{"formula": "one F atom interacting with a free-standing 1H-WS2 monolayer containing one V_S on its top face", "case": "arriving from the lower side, at its landing site", "xc": "RPBE-D3(0) on r²SCAN+rVV10 geometries", "total magnetic moment μ_tot (spin contribution) [μ_B]": 1}
{"formula": "amorphous In-Zn-O with In:Zn = 1:3", "case": "O atom (neighbours Zn at 1.95 Å (which has 4 O), Zn at 2.14 Å (5 O), In at 2.24 Å (5 O), In at 2.27 Å (6 O)), defect-free quenched configuration #6, spectral broadening 1 eV, measured ZnO peak used as the energy calibration standard", "xc": "r²SCAN with half a core hole", "remark": "not checked against measurements; a learned potential made the glass", "σ_peak (O K-edge absorption, 1st of 3 peaks) [Mb]": 1.09, "absolute height of the 2nd of 3 peaks in the oxygen K-edge absorption spectrum [Mb]": 1.16, "peak absorption cross section σ_peak at the oxygen K edge (3rd peak out of 3) [Mb]": 0.60}